Simulation summary

hexagonal germanium dioxide, germanium-site vacancy next to an oxygen-site vacancy (VGe–VO), charge +1, spin 1/2, about C1 symmetry, nucleus: Ge with 4 O at 1.70 to 1.92 Å, part of the defect, 4.25 Å from the atom with the most spin | r2SCAN on HSE06 geometries | quadrupole coupling eQVzz/h of ⁷³Ge: -63.5 MHz | net spin on the atom (in its Voronoi cell): 0.000 electrons
AlN (aluminum nitride), zinc-for-aluminum substitution next to hydrogen at an interstitial site (Zn_Al–H_i), net spin 1 μB at charge +1 and 0 μB at charge 0 | HISS (remark: such values missed their lab check) | relaxation energy (charge +1, from the geometry of charge 0): 0.67 eV | Huang Rhys factor (charge +1, from the geometry of charge 0): 14 | effective phonon energy (charge +1, along the +1/0 configuration coordinate): 39 meV | relaxation energy (charge 0, from the geometry of charge +1): 0.89 eV | Huang Rhys factor (charge 0, from the geometry of charge +1): 16 | effective phonon energy (charge 0, along the +1/0 configuration coordinate): 48 meV
amorphous InGaZnO4 of low density (4.75 g/cm³), O atom (neighbours Ga at 1.82 Å (which has 4 O), Zn at 1.88 Å (3 O), In at 2.54 Å (4 O); 3.37 Å from the defect) at an O vacancy (charge 0; the missing O was bonded to 2 In and 1 Ga; nearest metals In at 1.5 Å, Ga at 1.9 Å, Zn at 3.0 Å, In at 3.1 Å and Ga at 3.4 Å), 1 eV broadening, energy scale calibrated to ZnO's measured peak | r2SCAN with a full core hole (remark: such values missed their lab check; a learned potential made the glass; includes a lasting rearrangement of the glass) | onset of the O K-edge absorption (where the cross-section reaches 0.25 Mb): 531.12 eV | centroid of the O K-edge absorption (over 528 to 548 eV): 538.45 eV | peak energy of the O K-edge absorption (1st of 3 peaks): 534.0 eV | peak energy of the O K-edge absorption (2nd of 3 peaks): 536.7 eV | peak energy of the O K-edge absorption (3rd of 3 peaks): 541.9 eV
Ta2Si (ditantalum silicide) in No. 140, freestanding (110) thin film (t = 0.29 nm), 3 atomic layers, both faces Ta-terminated and cut 0.75 Å above the next Si layer, 300 K, current along [1-1-1] | PBEsol on rescaled r2SCAN geometries (remark: not checked against measurements; the relaxation wasn't fully converged; functionals differ widely on its moments) | ballistic conductance per width (Fermi level shifted by -0.2 eV): 4.93 G₀/nm | ballistic conductance per width (Fermi level shifted by -0.1 eV): 5.06 G₀/nm | ballistic conductance per width (Fermi level shifted by +0.1 eV): 3.30 G₀/nm | ballistic conductance per width (Fermi level shifted by +0.2 eV): 2.45 G₀/nm